Formula  Space group  Theory  Result
NiRh2Pt5  Fmmm, #69  DFT (r2SCAN)  mean Bader charge (Ni) 0.51 e; mean Bader charge (Rh) 0.23 e; mean Bader charge (Pt) -0.19 e
Na2YNpO6  P2_1/c, #14  DFT (r2SCAN)  mean Bader charge (Na) 0.89 e; mean Bader charge (Y) 2.26 e; mean Bader charge (Np) 2.94 e; mean Bader charge (O) -1.16 e
Na2Sc2TeS6  C2/m, #12  DFT (r2SCAN)  mean Bader charge (Na) 0.87 e; mean Bader charge (Sc) 1.88 e; mean Bader charge (Te) 1.34 e; mean Bader charge (S) -1.14 e
Pd6PtAu3  Pbam  DFT (r2SCAN)  mean Bader charge (Pd) 0.06 e; mean Bader charge (Pt) -0.12 e; mean Bader charge (Au) -0.08 e
Co8Pd  I4/mmm, #139  DFT (r2SCAN)  mean Bader charge (Co) 0.07 e; mean Bader charge (Pd) -0.58 e
Sr3V2O3S4  P6_3, #173  DFT (r2SCAN)  mean Bader charge (Sr) 1.61 e; mean Bader charge (V) 1.81 e; mean Bader charge (O) -1.14 e; mean Bader charge (S) -1.25 e
PdAg2  C2/m  DFT (r2SCAN)  mean Bader charge (Pd) -0.16 e; mean Bader charge (Ag) 0.08 e
Ca2Pd4AuAs3  P-4m2, #115  DFT (r2SCAN)  mean Bader charge (Ca) 1.47 e; mean Bader charge (Pd) -0.39 e; mean Bader charge (Au) -0.43 e; mean Bader charge (As) -0.31 e